Simulation summary

Ir(acac)2* → Ir(CH<sub>3</sub>C(O)CC(CH<sub>3</sub>)O)(acac)* + H* on Ir(111), acac: acetylacetonate by rev-vdW-DF2 → C-H separation at the saddle point for the dissociating bond 1.50 Å, magnitude of the imaginary vibrational wavenumber at the saddle point, slab kept rigid 874 cm⁻¹, net charge on the adsorbate at the saddle point (Bader partitioning) -0.31 e, zero-point energy correction to the forward activation energy -0.24 eV
CH<sub>2</sub>* + O* → CH* + OH* on Ru(0001) by rev-vdW-DF2 → C-H separation at the saddle point for the dissociating bond 1.53 Å, length of the forming H-O bond in the transition state 1.33 Å, magnitude of the imaginary vibrational wavenumber at the saddle point, slab kept rigid 1510 cm⁻¹, net charge on the adsorbate at the saddle point (Bader partitioning) -1.12 e, zero-point energy correction to the forward activation energy -0.11 eV
reaction Mo(C6H6)2* → Mo(cyclo[CCHCHCHCHCH])(C6H6)* + H* on Mo(110) precovered with 1.1 C6H6 per nm², in-plane cell area 1.75 nm² by rev-vdW-DF2 → C-H separation at the saddle point for the dissociating bond 1.62 Å, magnitude of the imaginary vibrational wavenumber at the saddle point, slab kept rigid 1013 cm⁻¹, net charge on the adsorbate at the saddle point (Bader partitioning) -1.12 e, zero-point energy correction to the forward activation energy -0.17 eV
reaction Rh(C2H4)2(Cp)* → Rh(cyclo[CCHCHCHCH])(C2H4)2* + H* on Rh(111) precovered with 1.3 (Cp) per nm², in-plane cell area 1.57 nm² by rev-vdW-DF2 → C-H separation at the saddle point for the dissociating bond 1.54 Å, magnitude of the imaginary vibrational wavenumber at the saddle point, slab kept rigid 711 cm⁻¹, net charge on the adsorbate at the saddle point (Bader partitioning) -0.08 e, zero-point energy correction to the forward activation energy -0.11 eV
CH<sub>3</sub>NC(CH<sub>3</sub>)N* → CH<sub>3</sub>C(N)NCH<sub>2</sub>* + H* on Cu(111) by rev-vdW-DF2 → C-H separation at the saddle point for the dissociating bond 1.77 Å, magnitude of the imaginary vibrational wavenumber at the saddle point, slab kept rigid 852 cm⁻¹, net charge on the adsorbate at the saddle point (Bader partitioning) -0.91 e, zero-point energy correction to the forward activation energy -0.20 eV
reaction chd* → cyclo[CH2CHCHCHCHCH]* + H* on Si-terminated tetragonal MoSi2(112), chd: 1,3-cyclohexadiene by rev-vdW-DF2 → C-H separation at the saddle point for the dissociating bond 1.50 Å, magnitude of the imaginary vibrational wavenumber at the saddle point, slab kept rigid 1007 cm⁻¹, net charge on the adsorbate at the saddle point (Bader partitioning) -0.76 e, zero-point energy correction to the forward activation energy -0.20 eV